Computed values

β-Mn3Al9Si, silver substituting for manganese, 1 in every 6 substituted; MACE-MPA-0 (machine-learned potential); energy of substitution 2.05 eV
CsB3H8 (cesium octahydrotriborate) (Cmcm, orthorhombic); MS0; calculated widest band gap in the vicinity of the Fermi level 6.512 eV; calculated electronic gap between occupied and empty levels 6.512 eV
Ti4MnCu (P4/mmm, tetragonal), hafnium substituting for titanium (13-fold site), 1 in every 16 substituted; optPBE-vdW; DOS near EF (about ±0.4 eV) 1.323 states/eV per atom
Nb3W4Mo4 (C2/m, monoclinic); r²SCAN+D3(BJ); calculated Eg 0.00 eV
ordered TiVGe0.5Si0.5 (P4mm, tetragonal); HSE; DOS near EF (about ±0.4 eV) 0.411 states/eV per atom
AgAl5 (P3m1, trigonal), cadmium substituting for aluminum (site 6 of 10), 1 in every 40 substituted; SCAN+rVV10 (remark: doubtful: it includes the strain energy of another functional's geometry); energy of substitution 0.52 eV
Cs2K2HgAs2 (R-3m, rhombohedral), neutral missing cesium atom, 28-site supercell, all Δμ = 0 relative to the elemental phases; r²SCAN; energy of formation 1.70 eV
cubic LaAlO3 (Pm-3m); GGA-PBEsol; electron effective mass m* 0.54 m0